Calculated properties

formula  symmetry  system  method  remark  result
InSiTe3  R-3  -  rVV10  -  elastic constant C44 7.54 GPa; highest zone-centre vibration of the computed cell 449.7 cm⁻¹; Poisson's ratio (Hill average) 0.290
Ga3BP4  R3m  at 20 GPa  SCAN0  -  calculated smallest direct gap 2.818 eV
CsClF6  R-3  -  HSE06  -  energy of formation -1.11 eV/atom
MgBePb2P4  I-4  -  PBEsol  -  lowest optical phonon at the zone centre (negative if imaginary) 59.12 cm⁻¹
SnGe2Pb5  R3m  -  r2SCAN  -  volume 36.1 Å³/atom
ordered Ge0.5SiSn0.5PbC2  P1  uniaxially strained by +1% along [001], zero transverse strain  HSE06  -  mean distance to the nearest neighbour 2.055 Å; shortest distance from Sn to its first shell of neighbours 2.196 Å; longest distance from Sn to its first shell of neighbours 2.267 Å
In2SnS  R-3m  -  HSE03  -  volume 25.4 Å³/atom
Zr4Al  I4/m  -  r2SCAN+SOC  -  density of states within about 0.4 eV of the Fermi level 1.090 states/eV per atom
ordered Na0.5Li1.5BF5  C2/m  -  HSE06  -  lattice constant a 12.90 Å; lattice constant b 5.351 Å; density 2.396 g/cm³; mean distance to the nearest neighbour 1.613 Å; β of the conventional cell 113.3 °; shortest distance from F to its first shell of neighbours 1.391 Å
SnMn2S6  P-3m1  using the TiMn2S6 cell parameters  rVV10  without LO-TO splitting  top optical phonon 383 cm-1
Sn6SiC  P3m1  -  r2SCAN  without LO-TO splitting  top optical phonon 532 cm-1
Na4Zn  I4/mmm  -  PET-OMAD-S (machine-learned potential)  -  volume 30.3 Å³/atom